Calculated properties

Formula; Space group; Theory; ΔV/V_0 on Li insertion [%]; Average lithium insertion voltage [V]; Average binding energy of interstitial Li [eV]; Moles of Li atoms taken up per mole of host formula units; Energy above competing phases after full Li insertion [meV per atom]
Mg3MoO6; R3; r2SCAN; 3.9; 1.46; 1.46; 1; 126